## orthorhombic S2Si
rev-vdW-DF2 results
Debye sound velocity: 1.52 km s⁻¹
highest acoustic velocity v_max over all propagation directions: 7.90 km s⁻¹
slowest speed of sound in any crystal direction: 0.64 km s⁻¹
characteristic acoustic impedance of the polycrystalline material: 7.6 MRayl
amorphous limit of the lattice thermal conductivity at room temperature from the Cahill model: 0.47 W m-1 K-1

## Cu(C4H4N2)(NO3)2·2H2O (#15)
r2SCAN+rVV10 results
Debye sound velocity: 2.74 km s⁻¹
highest acoustic velocity v_max over all propagation directions: 5.54 km s⁻¹
slowest speed of sound in any crystal direction: 1.83 km s⁻¹
characteristic acoustic impedance of the polycrystalline material: 10.3 MRayl
amorphous limit of the lattice thermal conductivity at room temperature from the Cahill model: 1.10 W m-1 K-1

## Mg2RuO4 (P4122)
DFT-r2SCAN results
Debye sound velocity: 4.22 km s⁻¹
highest acoustic velocity v_max over all propagation directions: 7.71 km s⁻¹
slowest speed of sound in any crystal direction: 3.16 km s⁻¹
characteristic acoustic impedance of the polycrystalline material: 34.4 MRayl
amorphous limit of the lattice thermal conductivity at room temperature from the Cahill model: 1.33 W m-1 K-1

## scheelite-type BaO4W
DFT-r2SCAN results
Debye sound velocity: 2.26 km s⁻¹
highest acoustic velocity v_max over all propagation directions: 4.36 km s⁻¹
slowest speed of sound in any crystal direction: 1.53 km s⁻¹
characteristic acoustic impedance of the polycrystalline material: 25.0 MRayl
amorphous limit of the lattice thermal conductivity at room temperature from the Cahill model: 0.64 W m-1 K-1